Simulation summary

YB [Cmcm] / rMS-RPBEl / mean density of states in a window of roughly ±0.2 eV centred on EF 0.639 states/eV per atom / mean carrier speed at the Fermi energy 4.119 10⁵ m/s
HfZr3P4 [P-3m1] / r²SCAN / enthalpy of formation -1.53 eV atom⁻¹
cubic MgNbRuAl [F4̄3m, No. 216] / r²SCAN (remark: without LO-TO splitting) / top zone-centre optical mode 369 cm⁻¹
orthorhombic Zn₇S₃Se₄ [Imm2, No. 44], (001)-plane biaxial strain: +1% / HSE06 / calculated bandgap energy 2.58 eV
CsMg4SbAs2 [P4/mmm] / PBEsol / direction-averaged hole mass mh (harmonic mean) 0.523 mₑ
tetragonal Cu₂AuGaSe₄ [I4̄2m, No. 121] / PBEsol / mean density of states in a window of roughly ±0.2 eV centred on EF 0.606 states/eV per atom
rhombohedral B₄P₃As [R3m, No. 160] / PBEsol / frequency of the lowest Γ-point optical mode (negative values denote imaginary frequencies) 136.6 cm⁻¹ / ε∞ (isotropic average) 9.451 / direction-averaged n(0) 3.074 / double refraction (ne − no) 0.012
tetragonal ScRhPtSn [I4̄m2, No. 119], (110)-plane biaxial strain: +4.5% / r²SCAN / mean density of states in a window of roughly ±0.2 eV centred on EF 0.473 states/eV per atom / mean carrier speed at the Fermi energy 2.790 10⁵ m/s / E_strain 67.05 meV per atom / ⟨σ∥⟩ (tension positive) 13.14 GPa